| crystal | symmetry | case | theory | layer thickness d (OD = 3, λ = 193 nm) [nm] | thin-film refractive index (n) at λ = 193 nm | 193 nm k value of the film |
|---|---|---|---|---|---|---|
| Bi2LaRh | P4/nmm, tetragonal | gap: HSE06 | r²SCAN+rVV10, with independent particles | 57 | 1.66 | 1.88 |